Computed values

ScRh₂Cu [P4/mmm] was studied in BEEF-vdW, where its cell volume per atom equals 15.0 A^3/atom.
Within GGA-PBEsol, MnRhTe [F-43m] is found to have a lattice constant a of 6.060 angstrom, a density of 8.519 g/cm^3 and an average nearest-neighbor distance ⟨d_NN⟩ of 2.624 angstrom.
Within SCAN+rVV10, Ca₂Pd₂In [Immm] (remark: doubtful: it includes the strain energy of another functional's geometry) is found to have a formation energy of -0.79 eV per atom.
In₃PAs₂ [Imm2] was studied in GFN1-xTB (tight binding), where its modulus of rigidity (Hill average) equals 16.53 GPa, its Hill-averaged Young's modulus equals 45.25 GPa, its Poisson's ratio (Hill) equals 0.369, its Vickers hardness (empirical model) equals 2.495 GPa, its longitudinal acoustic velocity (polycrystalline average) equals 3.881 km/s and its isotropic aggregate V_S equals 1.768 km/s.
AgCd₂AlTe₄ [I-42m] was studied in r²SCAN, where its theoretical direct gap E_g,dir equals 1.389 eV.
Within SevenNet-0 (machine-learned potential), CdLa₃Y₂ [P4/mmm] is found to have a formation energy of -0.09 eV per atom.
Hg₂SiGeP₄ [I-4] was studied in DFT-LDA, where its formation energy equals -0.06 eV per atom.
Au₆Ag [P4/mmm] was studied in GGA-PBEsol, where its K_0 equals 146 GPa.
TaRhNi₄ [F-43m] (-0.75% isotropic strain within the (001) plane) was studied in SCAN+rVV10, where its density of states within about 0.2 eV of the Fermi energy equals 1.008 states/eV per atom.
Cd₃Ir₂Ag [P4/mmm] was studied in GGA-PBEsol, where its cell volume per atom equals 16.7 A^3/atom.
Within GGA-PBEsol, ScAlPAs [P-4m2] is found to have a C44 of -4.95 GPa.
Within optB88-vdW, Pb₃SnSe₄ [Cmmm] is found to have a cell volume per atom of 30.1 A^3/atom.
Within HISS, kesterite Cu₂ZnGeTe₄ (-0.5% isotropic strain within the (110) plane) is found to have a theoretical band gap of 1.02 eV.
Within r²SCAN, cubic CaSiO₃ perovskite ((110) biaxial strain, ε_∥ = +4.5%, ε_⊥ = 0) is found to have a ΔE vs. the undeformed cell of 63.33 meV/atom and a ⟨σ_∥⟩ (tension positive) of 22.30 GPa.
Within r²SCAN, Mo3Ir [Pm-3n] is found to have a lattice constant a of 4.974 angstrom, a density of 12.96 g/cm^3 and an average nearest-neighbor distance ⟨d_NN⟩ of 2.560 angstrom. In the lab, it shows a = 4.972 Å (Cr3Si type).
Within HSE, CaFeOS [P2₁] (+1.2% isotropic strain within the (100) plane) (remark: doubtful: a label or description may not fit the structure that was computed) is found to have a strain along the (100) plane normal of -0.851 %.
spinel Mg₂GeO₄ was studied in r²SCAN, where its largest normal-mode wavenumber at the simulation cell's Brillouin-zone center equals 771.4 cm^-1.
Ba₄Mg₂PtAuSn₄ [Imm2] was studied in r²SCAN, where its cell volume per atom equals 33.3 A^3/atom.
Ge2TeSe6 [C2/m] (on the lattice of Sn2TeSe6) was studied in r²SCAN+rVV10, where its density of states within about 0.2 eV of the Fermi energy equals 0.099 states/eV per atom.
Hf₄InGaC₂ [P-6m2] was studied in r²SCAN-L, where its formation energy equals -0.81 eV per atom.
Mg4SnGe3N8 [P1] was studied in HSE (remark: doubtful: it includes the strain energy of another functional's geometry), where its E_mix (ref. MgGeN₂ and MgSnN₂, both Pna21) equals 10.71 meV/atom.
Within optB88-vdW, Ru2NiAl3 [P4/mmm] is found to have a formation energy of -0.68 eV per atom.
Within PET-MAD-S 1.6+D3(BJ) (machine-learned potential), AsSeCl [P3m1] is found to have a K_0 of 30 GPa.
CsMgAs [C2/m] was studied in GGA-PBEsol, where its electron band mass equals 0.13 m_e.
Within GGA-PBEsol, Cu₃NbSe₃Te [R3m] is found to have an electron band mass of 1.02 m_e.
Within GGA-PBEsol, NbRhGe [F-43m] is found to have a formation energy of -0.59 eV per atom.
CaO₂ [Pna2₁] ((001) biaxial strain, ε_∥ = -3%, ε_⊥ = 0) was studied in r²SCAN, where its lowest Γ-point phonon frequency excluding acoustic modes (imaginary reported as negative) equals 137.8 cm^-1, its average ε_∞ equals 3.287 and its mean long-wavelength refractive index equals 1.813. Experimentally, unstrained CaO2 (tetragonal, I4/mmm) has a refractive index of 1.895 (at 589 nm).
Within GGA-PBEsol, V₂Nb₂MoWP₆ [R3] is found to have a density of states within about 0.4 eV of the Fermi energy of 0.446 states/eV per atom, a modulus of rigidity (Hill average) of 132.1 GPa, a Hill-averaged Young's modulus of 327.3 GPa, a C11 of 308.7 GPa, a C12 of 108.4 GPa and a C13 of 167.3 GPa.
Hf₃C₂F [P-3m1] (lattice fixed to that of Hf₃C₂N) was studied in DFT-LDA, where its density of states within about 0.2 eV of the Fermi energy equals 0.330 states/eV per atom.
ZrSnC₂ [P3m1] was studied in PET-OMAD-S (machine-learned potential), where its K_0 equals 137 GPa.
Within DFT-LDA, Cs₂WO₂S₂ [C2/c] is found to have a theoretical band gap of 2.78 eV.
SnGeSi₄ [P3m1] was studied in GGA-PBEsol (remark: without LO-TO splitting), where its ω_max(Γ) equals 479 cm^-1.